{"formula": "Ag2CuHF6", "sg": "Pmn2_1", "xc": "r2SCAN+U", "occupation n_4d per Ag atom": 9.6, "mean energy of the filled silver 4d states measured from the valence band edge [eV]": -1.78, "occupation n_3d per Cu atom": 9.1, "mean energy of the filled copper 3d states measured from the valence band edge [eV]": -3.75, "occupation n_1s per H atom": 0.3, "mean energy of the filled hydrogen 1s states measured from the valence band edge [eV]": -7.92}
{"formula": "Sc2Mn4Cu3C3", "sg": "C2/c", "xc": "DFT (r2SCAN)", "zz component of the Sc electric-field-gradient tensor in its principal axis system [×10²¹ V/m²]": 1.98, "Sc-site field-gradient asymmetry parameter": 0.49, "magnitude of C_Q(Sc) [MHz]": 10.5, "maximum scandium nuclear quadrupole resonance (NQR) frequency [MHz]": 2.20}
{"formula": "BaPdF6 (barium hexafluoropalladate)", "sg": "R-3m", "xc": "r2SCAN shifted to the HSE06 gap", "direct absorption edge (α = 1 μm⁻¹) [eV]": 4.57, "calculated blueshift of the absorption onset from the bandgap [eV]": 0.27, "direct absorption edge (α = 10 μm⁻¹) [eV]": 5.92, "direct absorption coefficient at 589 nm [per μm]": 0.00, "maximum theoretical PV efficiency for a 0.5-micrometer-thick absorber (direct absorption only) [%]": 0.0}
{"formula": "intermetallic LaPt2", "sg": "P6/mmm", "xc": "DFT (r2SCAN)", "average La Bader charge [e]": 1.75, "average Pt Bader charge [e]": -0.88}
{"formula": "nickel rhodium phosphide NiRhP", "sg": "P4/nmm", "xc": "DFT (r2SCAN)", "bulk modulus K [GPa]": 238}
{"formula": "Ba7AsS5", "sg": "Cmcm", "xc": "r2SCAN+rVV10", "occupation n_3p per S atom": 5.5, "occupied S 3p band centre relative to E_F [eV]": -3.50}
{"formula": "sodium lead yttrium bromide NaPb2YBr8", "sg": "P2/m", "xc": "r2SCAN+rVV10", "Bader volume averaged over Na sites [Å3]": 9.8, "Bader volume averaged over Pb sites [Å3]": 25.3, "Bader volume averaged over Y sites [Å3]": 14.9, "Bader volume averaged over Br sites [Å3]": 40.8}
{"formula": "intermetallic TaNb2Mo2", "sg": "Cmcm", "xc": "DFT (r2SCAN)", "reflectivity for light of wavelength 450 nm [%]": 57, "reflectivity for light of wavelength 550 nm [%]": 57, "reflectivity for light of wavelength 633 nm [%]": 60, "reflectivity for light of wavelength 650 nm [%]": 61}
{"formula": "Zr5Si3B", "sg": "P6_3/mcm", "xc": "DFT (r2SCAN)", "Zr 4d contribution to N(E_F) in states per eV per Zr atom": 0.88, "Si 3p contribution to N(E_F) in states per eV per Si atom": 0.15, "B 2p contribution to N(E_F) in states per eV per B atom": 0.30}
{"formula": "intermetallic ScTiAg4Al2", "sg": "P4/mmm", "xc": "DFT (r2SCAN)", "N(E_F) [per eV per atom]": 0.30}
{"formula": "RbCaScBr6", "sg": "P-31c", "xc": "r2SCAN+rVV10", "density of states effective mass for electrons [m0]": 26, "N_C (300 K) [cm^-3]": 3.4e+21, "energy separation to the next conduction band [eV]": 0.00, "hole effective mass m_p* [m0]": 6.5, "valence band DOS mass [m0]": 12, "valence-band effective DOS at 300 K [cm^-3]": 9.9e+20}
{"formula": "lanthanum cobalt carbide LaCo2C2", "sg": "I4/mmm", "xc": "DFT (r2SCAN)", "interband imaginary permittivity ε″ at 3 eV": 11, "interband imaginary permittivity ε″ at 5 eV": 9.8}